C$_{14}$H$_{30}$N$_{4}$O$_{10}$ (#2) by r2SCAN+rVV10 → bulk over shear modulus 2.63, longitudinal sound speed 4.58 km/s, transverse sound speed 2.30 km/s, mean sound speed 2.58 km/s, Debye temperature 376 K, minimum lattice thermal conductivity 1.2 W/(m K)
cubic cobalt gold nitride (Co3AuN) (Pm-3m) by r2SCAN (remark: metallic, and in good metals electrons carry most of the heat) → bulk over shear modulus 2.27, longitudinal sound speed 5.41 km/s, transverse sound speed 2.85 km/s, mean sound speed 3.18 km/s, Debye temperature 424 K, minimum lattice thermal conductivity 1.2 W/(m K)
Ag$_{3}$TeS (#2) by r2SCAN (remark: metallic, and in good metals electrons carry most of the heat) → bulk over shear modulus 3.26, longitudinal sound speed 2.44 km/s, transverse sound speed 1.14 km/s, mean sound speed 1.28 km/s, Debye temperature 134 K, minimum lattice thermal conductivity 0.33 W/(m K)
Mg$_{8}$RhZn$_{2}$ (#12) by r2SCAN (remark: metallic, and in good metals electrons carry most of the heat) → bulk over shear modulus 1.84, longitudinal sound speed 5.11 km/s, transverse sound speed 2.87 km/s, mean sound speed 3.19 km/s, Debye temperature 355 K, minimum lattice thermal conductivity 0.84 W/(m K)
CuNiRhS$_{4}$ (#74) by r2SCAN → bulk over shear modulus 2.52, longitudinal sound speed 5.85 km/s, transverse sound speed 2.98 km/s, mean sound speed 3.34 km/s, Debye temperature 393 K, minimum lattice thermal conductivity 1.0 W/(m K)
Y$_{8}$P$_{3}$Se$_{4}$S (#166) by r2SCAN (remark: metallic, and in good metals electrons carry most of the heat) → bulk over shear modulus 1.53, longitudinal sound speed 5.57 km/s, transverse sound speed 3.29 km/s, mean sound speed 3.65 km/s, Debye temperature 381 K, minimum lattice thermal conductivity 0.83 W/(m K)
LaIrPN (#129) by r2SCAN (remark: metallic, and in good metals electrons carry most of the heat) → bulk over shear modulus 1.82, longitudinal sound speed 5.72 km/s, transverse sound speed 3.22 km/s, mean sound speed 3.58 km/s, Debye temperature 424 K, minimum lattice thermal conductivity 1.1 W/(m K)
LiFeSe$_{4}$O$_{10}$ (#30) by r2SCAN+U → bulk over shear modulus 1.68, longitudinal sound speed 4.93 km/s, transverse sound speed 2.84 km/s, mean sound speed 3.16 km/s, Debye temperature 398 K, minimum lattice thermal conductivity 1.1 W/(m K)
Y$_{6}$Ir$_{5}$Au (#71) by r2SCAN (remark: metallic, and in good metals electrons carry most of the heat) → bulk over shear modulus 2.93, longitudinal sound speed 4.07 km/s, transverse sound speed 1.97 km/s, mean sound speed 2.22 km/s, Debye temperature 241 K, minimum lattice thermal conductivity 0.60 W/(m K)
BiMg$_{2}$AlO$_{6}$ (#146) by r2SCAN → bulk over shear modulus 1.74, longitudinal sound speed 7.13 km/s, transverse sound speed 4.07 km/s, mean sound speed 4.52 km/s, Debye temperature 613 K, minimum lattice thermal conductivity 1.8 W/(m K)
Hf$_{3}$Ni$_{4}$Sb$_{2}$As$_{2}$ (#121) by r2SCAN → bulk over shear modulus 1.82, longitudinal sound speed 4.80 km/s, transverse sound speed 2.70 km/s, mean sound speed 3.00 km/s, Debye temperature 338 K, minimum lattice thermal conductivity 0.81 W/(m K)
HfZrCoIr (#216) by r2SCAN (remark: metallic, and in good metals electrons carry most of the heat) → bulk over shear modulus 2.40, longitudinal sound speed 4.67 km/s, transverse sound speed 2.42 km/s, mean sound speed 2.70 km/s, Debye temperature 313 K, minimum lattice thermal conductivity 0.80 W/(m K)